According to r2SCAN meta-GGA, orthorhombic zirconium silicide ZrSi2 (No. 62) has a formation enthalpy of -0.6 eV atom⁻¹. In the lab, ZrSi2 (C49, Cmcm) shows a formation enthalpy of -159 kJ/mol (298 K).

At the r2SCAN+rVV10 level, monoclinic potassium sodium hafnium telluride KNaHfTe3 (No. 12) shows a formation enthalpy of -1.1 eV atom⁻¹.

According to r2SCAN+rVV10, tetragonal rubidium rhodium arsenide RbRhAs (No. 129) has a formation enthalpy of -0.6 eV atom⁻¹.

At the r2SCAN+rVV10 level, monoclinic rubidium magnesium protactinium telluride Rb2MgPa2Te6 (No. 12) shows a formation enthalpy of -1.1 eV atom⁻¹.

At the r2SCAN meta-GGA level, monoclinic intermetallic Cu2Au6Zn (No. 12) shows a formation enthalpy of -0.1 eV atom⁻¹.

According to r2SCAN+U, CaCrO(PO4) (C2/c) has a formation enthalpy of -2.8 eV atom⁻¹.

According to r2SCAN meta-GGA, tetragonal calcium thorium nitride CaThN2 (No. 141) has a formation enthalpy of -1.6 eV atom⁻¹.

According to r2SCAN meta-GGA, cubic intermetallic CrMnRhGa (No. 216) has a formation enthalpy of -0.4 eV atom⁻¹.